First-principles data

crystal & case & theory & remark & molecular adsorption energy (negative if bound) [eV] \\
\hline
clean TiN(100) & Mo(CO)6 adsorbed on a full inhibitor layer of acetylacetone (enol) (bound by Hacac → C5H7O2* + ½ H2; 3.4 per nm²), in-plane cell area 1.78 nm² & r2SCAN+rVV10 & not checked against measurements; its electronic state is in doubt & -0.39 \\